DFT results

- Cd<sub>2</sub>HLiO<sub>7</sub>Se<sub>2</sub> (space group No. 14): r2SCAN energy above the ground-state hull 0.0 meV/atom, cohesive energy E<sub>c</sub> 3.66 eV atom⁻¹, ρ<sub>calc</sub> 4.86 g/cc
- Ba<sub>2</sub>Ga<sub>4</sub>Pd<sub>3</sub>Zn (space group No. 115): r2SCAN average Bader volume of Ba 25.2 Å^3, average Bader volume of Pd 23.8 Å^3, average Bader volume of Zn 18.2 Å^3, average Bader volume of Ga 18.6 Å^3
- Cs2NaPuBr6 (space group Fm-3m): r2SCAN+rVV10 NN Na–Br separation 2.83 Å, NN Pu–Br separation 2.84 Å, NN Cs–Br separation 4.01 Å
- Br<sub>6</sub>InRb<sub>2</sub>Ti (space group No. 14): r2SCAN+U+rVV10 enthalpy of formation -1.53 eV atom⁻¹
- CaFe<sub>2</sub>HO<sub>12</sub>P<sub>3</sub> (space group No. 14): r2SCAN+U average volume per atom 10.9 Å³/atom
- Ir<sub>4</sub>MgSi<sub>6</sub> (space group No. 121): r2SCAN worst-axis ρ<sub>0λ</sub> 138 ×10⁻¹⁶ Ω m²
- TiH2Te2 (space group C2/m): r2SCAN+rVV10 Im ε<sub>inter</sub> at ħω = 0.5 eV 6.3, Im ε<sub>inter</sub> at ħω = 0.75 eV 15, Im ε<sub>inter</sub> at ħω = 1 eV 22, Im ε<sub>inter</sub> at ħω = 1.25 eV 8.5, Im ε<sub>inter</sub> at ħω = 1.5 eV 5.5, Im ε<sub>inter</sub> at ħω = 2 eV 3.0
- Li4Sc3PuSe8 (space group R-3m): r2SCAN m* of holes parallel to the (001) plane 1.4 m_e, effective mass of holes in the c direction 22 m_e
- KBa2Br5 (space group Immm): r2SCAN+rVV10 shifted to the HSE06 gap direct optical absorption onset E<sub>onset</sub> at 1 μm⁻¹ 5.00 eV, theoretical offset of the absorption onset above the band gap 0.32 eV, direct optical absorption onset E<sub>onset</sub> at 10 μm⁻¹ 6.04 eV, direct optical absorption coefficient α at λ = 589 nm 0.00 per μm, ideal solar cell efficiency for a 0.5 μm thick absorber with direct absorption only 0.0 %
- MnAlTeO6 (space group C2/c): r2SCAN+U stiffness matrix element C<sub>46</sub> 2.3 GPa
- NbO<sub>9</sub>Sr<sub>3</sub>V<sub>2</sub> (space group No. 3): r2SCAN+U Nb 4d PDOS per atom integrated over occupied states 2.6, Nb 4d-band center vs. VBM (occupied states) -5.54 eV, V 3d PDOS per atom integrated over occupied states 3.1, V 3d-band center vs. VBM (occupied states) -3.31 eV, O 2p PDOS per atom integrated over occupied states 5.1, O 2p-band center vs. VBM (occupied states) -4.07 eV
- LuNaO<sub>8</sub>Se<sub>2</sub> (space group No. 12): r2SCAN electron density-of-states effective mass 0.58 m_e, effective density of states at the conduction band edge at 300 K 1.1e+19 cm^-3, energy difference between the first and second conduction bands 1.32 eV, hole effective mass m<sub>h</sub>* 5.6 m_e, hole density-of-states effective mass 10 m_e, effective valence band density of states (300 K) 8.4e+20 cm^-3
- Ba<sub>2</sub>Hg<sub>3</sub>O<sub>14</sub>Pd<sub>7</sub> (space group No. 12): r2SCAN DOS at the Fermi level (SOC included) 0.12 per eV per atom
- Al<sub>8</sub>Ca<sub>3</sub>Y (space group No. 160): r2SCAN bare Drude plasma energy 4.79 eV, minimum unscreened plasma energy over polarizations 4.56 eV, lowest plasmon energy 13.52 eV, plasmonic figure of merit −ε′/ε″ at 633 nm 0.02, total solar absorptance of an opaque surface 36 %, luminous transmittance of a 10 nm thick film 20 %
- VNiPt3 (space group C2/c): r2SCAN V 3d PDOS per atom integrated over occupied states 3.8, occupied V 3d band centre relative to E<sub>F</sub> -2.30 eV, Ni 3d PDOS per atom integrated over occupied states 8.8, occupied Ni 3d band centre relative to E<sub>F</sub> -1.84 eV, Pt 5d PDOS per atom integrated over occupied states 8.9, occupied Pt 5d band centre relative to E<sub>F</sub> -3.89 eV
- BiBr<sub>6</sub>KNi (space group No. 149): HSE06 theoretical band gap E<sub>g</sub> 3.47 eV
- MnO<sub>4</sub>Ti<sub>2</sub> (space group No. 88): r2SCAN+U shifted to the HSE06 gap theoretical offset of the absorption onset above the band gap 0.48 eV, direct optical absorption onset E<sub>onset</sub> at 10 μm⁻¹ 2.60 eV, direct optical absorption coefficient α at λ = 589 nm 2.0 per μm, ideal solar cell efficiency for a 0.5 μm thick absorber with direct absorption only 16.7 %
- Ba<sub>2</sub>BrClH<sub>2</sub> (space group No. 99): r2SCAN shifted to the HSE06 gap direct optical absorption onset E<sub>onset</sub> at 1 μm⁻¹ 5.03 eV, theoretical offset of the absorption onset above the band gap 0.67 eV, direct optical absorption onset E<sub>onset</sub> at 10 μm⁻¹ 5.80 eV, direct optical absorption coefficient α at λ = 589 nm 0.00 per μm, ideal solar cell efficiency for a 0.5 μm thick absorber with direct absorption only 0.0 %
- AgCdCl<sub>4</sub>Cu (space group No. 74): r2SCAN electron density-of-states effective mass 0.33 m_e, effective density of states at the conduction band edge at 300 K 4.8e+18 cm^-3, energy difference between the first and second conduction bands 1.39 eV, hole effective mass m<sub>h</sub>* 4.3 m_e, hole density-of-states effective mass 8.7 m_e, effective valence band density of states (300 K) 6.5e+20 cm^-3
- Al<sub>2</sub>AuSr (space group No. 63): r2SCAN DOS at the Fermi level (SOC included) 0.51 per eV per atom
- Co<sub>10</sub>HfY (space group No. 47): r2SCAN total magnetic moment per atom 1.28 μB per atom
- C<sub>10</sub>H<sub>20</sub>N<sub>2</sub>O<sub>3</sub> (space group No. 1): r2SCAN+rVV10 enthalpy of formation -0.34 eV atom⁻¹
- Br<sub>8</sub>PuTl<sub>2</sub>U (space group No. 10): r2SCAN+U abs(m<sub>spin</sub>) on U (SOC) 2.62 μ_B, abs(m<sub>spin</sub>) on Pu (SOC) 4.65 μ_B, total spin moment M<sub>spin</sub> with spin–orbit coupling (SOC) 7.75 μB per formula unit
- Ba<sub>2</sub>Ga<sub>3</sub>Ge<sub>4</sub>In (space group No. 115): r2SCAN (remark: metallic, and in good metals electrons carry most of the heat) K/μ 2.99, longitudinal sound velocity 3.52 km s⁻¹, shear-wave speed c<sub>s</sub> 1.69 km s⁻¹, average sound velocity 1.90 km s⁻¹, Debye temp. 196 K, minimum lattice thermal conductivity κ<sub>min</sub> 0.46 W/m·K
- LiLuPdSi (space group No. 216): r2SCAN electron density-of-states effective mass 1.8 m_e, effective density of states at the conduction band edge at 300 K 6.1e+19 cm^-3, energy difference between the first and second conduction bands 1.69 eV, hole effective mass m<sub>h</sub>* 0.25 m_e, hole density-of-states effective mass 1.4 m_e, effective valence band density of states (300 K) 4e+19 cm^-3
- SrRhPtGa2 (space group P4/nmm): r2SCAN Im ε<sub>inter</sub> at ħω = 0.5 eV 61, Im ε<sub>inter</sub> at ħω = 0.75 eV 37, Im ε<sub>inter</sub> at ħω = 1 eV 23, Im ε<sub>inter</sub> at ħω = 1.25 eV 25, Im ε<sub>inter</sub> at ħω = 1.5 eV 30, Im ε<sub>inter</sub> at ħω = 2 eV 20
- Ag<sub>2</sub>BaCl<sub>6</sub>Pb (space group No. 146): HSE06 theoretical band gap E<sub>g</sub> 3.98 eV
- Br<sub>2</sub>F<sub>2</sub>Ir (space group No. 65): r2SCAN+rVV10 enthalpy of formation -1.00 eV atom⁻¹
- HfInV<sub>4</sub> (space group No. 216): r2SCAN NN V–V separation 2.51 Å, NN Hf–V separation 3.03 Å, NN V–In separation 3.05 Å
- LiH2PO4 (space group Pna21): r2SCAN effective mass of holes in the c direction 1.8 m_e
- Ga<sub>3</sub>Ni<sub>2</sub>RhTi<sub>3</sub> (space group No. 189): r2SCAN color coordinate L* 80, a* -1, CIELAB b* 3, CIELAB chroma 4
- K2Zn3AlF12 (space group R-3m): r2SCAN avg. Bader charge (K) 0.94 e, avg. Bader charge (Zn) 1.63 e, avg. Bader charge (Al) 2.64 e, avg. Bader charge (F) -0.78 e